CdPb4SSe4 (I4/m), on the lattice of MgPb4SSe4 by GGA-PBEsol => calculated Eg (direct) 0.704 eV
RbPuCO₅ (#194) by MACE-MPA-0 (machine-learned potential) => formation energy -2.46 eV atom⁻¹
C₃₄H₄₂N₆NiS₄ (#2), at 1 GPa by HSE06+D3(BJ) => calculated bandgap energy 1.26 eV
Mg₂GaAl₃O₈ (#160) by GGA-PBEsol => calculated Eg (direct) 3.461 eV
Hf₂VPt (#123) by rSCAN => formation energy -0.56 eV atom⁻¹
YZr₂Au₄Zn (#166) by GGA-PBEsol => average volume per atom 19.4 Å3/atom
Ti₄CoGa₃ (#123) by r²SCAN+rVV10 => calculated bandgap energy 0.00 eV
MgHf₃N₄ (#221) by r²SCAN => cell parameter a 4.486 Å, crystallographic density Dx 11.33 g/cm^3, mean nearest-neighbour distance 2.243 Å
Rb2SCl4 (I4/mmm) by HSE => c33 20.79 GPa, c44 5.79 GPa, Poisson's ratio (Hill) 0.267, longitudinal wave speed cL in a polycrystal 2.778 km/s, speed of sound (shear waves, polycrystal) 1.567 km/s, Debye temperature from elastic wave velocities 160.5 K
La2GaAl2Ge (P-6m2) by optB88-vdW => N(E) within ~0.2 eV of EF 0.449 states/eV per atom
TaNbPd₆ (#11), at 8 GPa by r²SCAN => average volume per atom 14.8 Å3/atom
Al₂Ti₂O₇ (#15), +2.25% uniaxial strain along [001], other dimensions held by r²SCAN => mean nearest-neighbour distance 1.793 Å, minimum distance from O to its nearest neighbors 1.761 Å, longest O bond length in the first coordination shell 1.972 Å
Ba3ZnAs2O (P4/mmm), at 0.5 GPa by HSE => calculated bandgap energy 1.06 eV
Sn5CdTe6 (C2/m) by r²SCAN => cell parameter a 7.737 Å, b-axis length 13.41 Å, unit-cell parameter c 7.745 Å, crystallographic density Dx 6.448 g/cm^3, mean nearest-neighbour distance 3.124 Å, lattice angle β of the conventional cell 109.4 deg
InSeF (#12) by r²SCAN+D3(BJ) => formation energy -1.60 eV atom⁻¹
Ag₂NiGeSe₄ (#31) by optB88-vdW => N(E) within ~0.4 eV of EF 0.637 states/eV per atom
RuCoPbO₆ (#149) by r²SCAN => average volume per atom 12.0 Å3/atom
Mg₅NiIn (#123) by r²SCAN => crystallographic density Dx 3.454 g/cm^3, mean nearest-neighbour distance 2.774 Å, cell parameter a 4.473 Å, unit-cell parameter c 7.091 Å, average distance from the Ni site to its 8 nearest neighbors 2.649 Å
Na2MgCl2Br2 (Cmmm) by GGA-PBEsol => calculated bandgap energy 4.52 eV
Mg7S5Se2 (R-3m), -2.4% biaxial strain in the (0001) plane by GGA-PBEsol => electron band mass 0.33 m₀
Sr₂Sc₂O₅ (#123), -1% uniaxial strain along [100] by r²SCAN => calculated Eg (direct) 2.438 eV
Nb₃VAu₂ (#12) by HISS => calculated bandgap energy 0.00 eV
MgSnP2O8 (C2/m), +1% biaxial strain in the (010) plane by B3PW91 => calculated bandgap energy 5.13 eV
Ba4PBiS (I4mm) by r²SCAN => formation energy -1.35 eV atom⁻¹
MgSiCl₆ (#148) by DD-r²SCANH => calculated bandgap energy 5.80 eV
CsCdP3O6 (R3) by DFT-LDA (remark: doubtful: it includes the strain energy of another functional's geometry) => formation energy -1.91 eV atom⁻¹
YSc₄GaN₆ (#156), on the lattice of YSc4InN6 by MACE-MPA-0 (machine-learned potential) => c44 78.33 GPa, Poisson's ratio (Hill) 0.242, longitudinal wave speed cL in a polycrystal 7.612 km/s, speed of sound (shear waves, polycrystal) 4.442 km/s, Debye temperature from elastic wave velocities 635.3 K
Ta2O5 (Pbam), -2% uniaxial strain along [100] by HSE06@PBE => calculated bandgap energy 4.91 eV [expt.: unstrained Ta2O5 (phase not stated): band gap 4.0 eV (approximate)]
Ti₄C₅ (#87) by GGA-PBEsol => average volume per atom 10.9 Å3/atom
Mg₂PdH₄ (#139) by rSCAN (remark: doubtful: it includes the strain energy of another functional's geometry) => formation energy -0.26 eV atom⁻¹
Sr2IrPtSi2 (P-4m2), +1.8% shear strain between [100] and [001] by mBEEF => calculated bandgap energy 0.00 eV
In₂PbMnCl₆ (#148) by HSE => calculated bandgap energy 3.42 eV